Compound & Symmetry & Method & Result \\
\hline
tetragonal CuAl$_3$As$_2$Se$_2$ & P-4m2, #115 & r²SCAN & electron effective mass in the ab plane 0.31 mₑ; effective mass of electrons along the crystallographic c axis 2.5 mₑ \\
triclinic Sr$_2$Co$_3$O$_8$ & P-1, #2 & r2SCAN+U & effective electron mass at 23° to the [10−1] direction 17 mₑ; m$_e$* at 23° from the (100) plane normal 35 mₑ \\
dysprosium aluminate perovskite & - & r²SCAN & electron effective mass along the a axis 1.0 mₑ; electron mass parallel to the b-axis 2.2 mₑ; effective mass of electrons along the crystallographic c axis 4.3 mₑ \\
monoclinic CaRuF$_5$ & C2/c, #15 & r²SCAN & electron mass parallel to the b-axis 31 mₑ \\